Computed values

Bi2NiS5 in P1 was studied in r2SCAN+rVV10, where its density equals 5.81 g/cm³, its energy above competing phases equals 84 meV/atom, its cohesive energy equals 3.54 eV/atom and its states at Fermi level equals 0.04 per eV per atom.
NiUO4 in I41md was studied in r2SCAN+U, where its density equals 7.79 g/cm³.
Within r2SCAN, Mg3RuO5 in C2/m (no spin) is found to have a volume of 10.4 Å³ per atom.
ZrTi2N4 in #15 was studied in r2SCAN, where its net magnetic moment equals 0.00 μB per atom.
Within r2SCAN, Cu4In3AlSe8 in #1 is found to have a shear modulus of 25 GPa and a Young's modulus of 67 GPa.
RbU2O6 in #99 was studied in r2SCAN+U, where its volume equals 17.1 Å³ per atom.
TiPt5Te2 in I4/mmm was studied in r2SCAN+rVV10, where its volume equals 18.9 Å³ per atom.
Sc3O4 in #15 was studied in r2SCAN, where its volume equals 12.7 Å³ per atom.